{"formula": "Si-site P complexed with H in the vicinity of the interface between SiO2 and basal-plane 4H-SiC", "case": "depth 5.8 Å in the 4H-SiC, SiO2 on Si-face (0001), interface 1", "xc": "HISS", "remark": "one site in one model; shallow levels aren't counted; the passivant doesn't stay bonded at the defect", "thermodynamically stable charge state with E_F at the 4H-SiC valence band maximum [e]": 2, "equilibrium charge state at E_F = E_C in 4H-SiC [e]": 0.00}